- GeSeS [I2₁2₁2₁, #24]: r²SCANh, of the electrons alone, at long wavelengths double refraction 0.045, optical index n 2.365
- Ba₂ScSbO₆ [Fm-3m, #225]: r²SCAN+U calculated density 6.42 g cm⁻³, ΔE vs. competing phases -126 meV/atom; vs experiment: Ba2ScSbO6 (tetragonal): density 6.54 g/cm³